Calculated properties

At the DFT-r2SCAN level, Nb4MnC4 (space group #87) shows a bulk modulus B0 of 199 GPa.